Calculated properties

PBE+D3 gives Au3Ag3Sn2 intermetallic in Pm (remark: doubtful) a DOS within ~0.2 eV of E_F of 0.310 states/eV per atom.

r²SCAN predicts that Cs4NiO3 (cesium nickel oxide) in P-1 has a maximum spin magnetic moment on a single atom of 1.430 μ_B.

HSE06@PBE predicts that Ga2AlP3 (gallium aluminum phosphide) in P3m1 (ε_[1-100] = +2.4%, uniaxial) has a calculated minimum direct band gap of 2.580 eV.

PBEsol gives RhAuCd4 intermetallic in I422 a volume per atom of 19.5 Å³/atom.

PBEsol gives Sr2ZrHfO6 in Fm-3m an E_form of -3.42 eV atom⁻¹.

WC gives Sr4As2O in I4/mmm a harmonic mean of the directional hole effective masses of 0.348 m_0.

rev-vdW-DF2 gives ZrPtS4 (zirconium platinum sulfide) in P2/m (under biaxial strain of +1.5% in the (100) plane, other dimensions fixed) an average electron effective mass of 0.44 m_0.

GFN1-xTB (tight binding) gives ordered Sn0.3Si0.7 in R3m a lowest Γ-point phonon frequency excluding acoustic modes (imaginary reported as negative) of 28.81 cm-1.